Calculated properties

According to r2SCAN+rVV10, a surface O atom (bonded to 3 Mo, and to Si of the adsorbate; 0.3 Å above the adsorbate-free surface's top heavy atom) beside reacted SiMe3Cl (split into C3H9Si (on O) and Cl (on Mo)) on 0.5 ML O(3-fold hollow)/Mo(110)-(2×1) (coverage 0.89 per nm²) (remark: other products may be lower) has a shortest bond length O-Mo of 2.12 Å, a longest bond length O-Mo of 2.25 Å and a bond length O-Si (to the adsorbate) of 1.72 Å.